DFT results

- PdNbGe (space group P4/nmm): GGA-PBEsol cell volume per atom 16.3 Å^3/atom